Calculated properties

Within DFT (r2SCAN), Ir_N in Ti2N [P42/mnm] (remark: not checked against measurements) is found to have an E_sol(Ir) vs. bulk Ir and N2 of 6.77 eV. Within harmonic transition-state theory on r2SCAN+rVV10//rev-vdW-DF2, SiH2I2* dissociation to SiH2I* + I* on the (110) face of Si-terminated Mo3Si carrying 3.7 N(CH3)2 per nm² (A = 1.35 nm²) (remark: the same calculation in rev-vdW-DF2 missed its lab check on clean surfaces' barriers; the layer rearranges into a higher form than its reference, and a lower one may exist; the search may have missed a lower arrangement of the layer; any barrier to entering the layer is left out) is found to have a log₁₀ of the reaction probability per gas-surface collision at 300 °C, without blocking by the layer of 0.0. the gas-phase dissociative electron attachment e⁻ + InCpCl2 → InCpCl⁻ + Cl was studied in ωB97M-V//ωB97X-D3(BJ) (remark: not checked against measurements), where its thermodynamic threshold energy at 0 K equals 0.61 eV. Within transition-state theory on r2SCAN+rVV10, one He atom in As2Se3 with an amorphous structure (at the bottleneck of one simulation cell, centered 2.08 Å from the nearest atom of the unperturbed glass, shortest guest–host contact He···Se 2.61 Å) (remark: not checked against measurements; a learned potential made the glass; a lower path may be missing; uncertain by an order of magnitude or more; a real film may be far more permeable) is found to have a log10 of that cell's dilute-gas permeability in mol/(m s Pa) at 25 °C of -22.0, a log10 of that cell's dilute-gas permeability in mol/(m s Pa) at 200 °C of -18.7 and a log10 of that cell's dilute-gas permeability in mol/(m s Pa) at 400 °C of -16.9. A Zn atom (bonded to 5 O at 1.97 to 2.46 Å) in amorphous In-Zn mixed oxide with a molar In-to-Zn ratio of 2:1 (defect-free, melt-quenched sample 8) was studied in r2SCAN with semicore states (remark: such values missed their lab check; a learned potential made the glass), where its ⁶⁷Zn C_Q equals -11.0 MHz. Within optB88-vdW//rev-vdW-DF2, the reaction Hf(N(CH3)2)CpN* + H* → HfCpN* + HN(CH3)2* on Hf/N-terminated HfN(100) (remark: the same calculation in rev-vdW-DF2 missed its lab check; the saddle is only one stage's, and another may be higher; DFT didn't follow the whole path) is found to have an Ea relative to separately adsorbed reactants of 2.25 eV. Within DFT (PBEsol), the band of the antisymmetric C-H stretch of CH3 bonded to three Mo (one mode per cell) at the reacting site after the step Pt(MeCp)Me3 → Pt(MeCp)Me2* + Me* on clean Mo(110) (simulation cell of 1.1 nm²) (remark: other bonds also changed, which the equation doesn't show; the product may have lower forms) is found to have an average length of the stretching bonds of 1.144 Å. indium-doped ZrO2 in the polar Pca2_1 phase, In on 6.25% of cation sites with compensating V_O on 1.56% of O sites (epitaxial constraint: polar phase (111), biaxial strain -2%, orientation of lowest energy for this phase, 1 SQS, Zr30In2O63) was studied in DFT (PBEsol) (remark: not checked against measurements), where its calculated bandgap (counting any defect levels) equals 3.42 eV. a free-standing (101) film of 6 cation layers cut from tetragonal (P42/nmc) ZrO2 (indexed on a 3.6 × 3.6 × 5.2 Å cell, with 2 H2O taken up on each face, doped with 2 Al for Zr and 1 O vacancy per 45 Å² cell, dopants in the outermost cation layer) was studied in r2SCAN on r2SCAN+rVV10 geometries (remark: the same calculation in r2SCAN+rVV10 missed its lab check; includes a lasting rearrangement of the host; the doped film is only metastable with the dopants in the middle), where its Al segregation energy with respect to the middle of the slab (negative values favor segregation) equals -0.942 eV per Al. Within ωB97X-D3(BJ), the transition state of the gas-phase abstraction WOF4 + SiH3 → WOF3 + SiH3F (doublet path) is found to have a r(W–F) for the bond being broken of 2.00 Å, a bond order (Mayer) of the W–F bond undergoing cleavage of 0.63, a forming Si–F bond length of 2.16 Å and a MBO of the forming Si–F bond of 0.29. The band of the symmetric C-H stretch of CH2 bonded to C and Mo (one mode per cell) at the reacting site after the step O-MoCl4* + BEt3 → O-MoEtCl3* + BEt2Cl (earlier: MoCl5 binds at O-H and loses Cl as HCl) on α-cristobalite SiO2(101) with a single-silanol density of 4.9 nm⁻² (simulation cell of 1.6 nm²) was studied in r2SCAN+rVV10 (remark: the product may have lower forms), where its average length of the stretching bonds equals 1.088 Å and its bond-parallel Cartesian force constant k∥ between the two bonded atoms equals 31.4 eV/Å². Si-substituted cubic SrTiO3 (Pm-3m) ([Si] = 6.2×10²⁰ cm⁻³, 3.7% of Ti sites) (neutral dopants in a periodic supercell, undoped r2SCAN lattice parameters, without SOC) was studied in DFT (r2SCAN) (remark: the same calculation in HSE06 missed its lab check), where its calculated Eg(doped) − Eg(undoped), taken between host-like band edges equals -0.023 eV. Within HSE06 ΔSCF on r2SCAN+rVV10 geometries, a C atom (bonded to H, O and 2 C) of intact adsorbed iPrOH on F-terminated amorphous HfO2 (6.7 F nm⁻²) (surface coverage 0.84 nm⁻²) (remark: not checked against measurements; one small patch, and a learned potential made the glass; the surface is metastable, as it has a lower form; a bond of the surface opens) is found to have a core-level C 1s binding-energy shift relative to C bonded to H, O and 2 C in gaseous iPrOH of 0.34 eV. chd(ads) → cyclo[CH2CHCHCHCHCH](ads) + H(ads) on F-precovered Rh(111) (9.9 F per nm²) (1.01 nm² cell, chd: 1,3-cyclohexadiene) was studied in harmonic transition-state theory on optB88-vdW//rev-vdW-DF2 (remark: the same calculation in rev-vdW-DF2 missed its lab check on clean surfaces' barriers; any barrier to entering the layer is left out; may be too fast, as any rise to the separated fragments isn't counted), where its log₁₀ of the reaction probability per gas-surface collision at 300 °C, without blocking by the layer equals 0.0. The band of the symmetric C-H stretch of CH2 bonded to C and three Ru (one mode per cell) at the reacting site before the step Et* → CH2=CH2* + H* (earlier: Et is adsorbed alone) on clean Ru(0001) (simulation cell of 1.0 nm²) was studied in DFT (PBEsol), where its average length of the stretching bonds equals 1.182 Å. Within r2SCAN with semicore states, a Ga atom (bonded to 4 O at 1.84 to 1.85 Å) in amorphous multicomponent oxide with In, Ga and Zn cations in a mole ratio of 1:4:1 (defect-free, melt-quenched sample 4) (remark: such values missed their lab check; a learned potential made the glass) is found to have a nuclear quadrupole coupling constant C_Q of ⁷¹Ga of 11.9 MHz.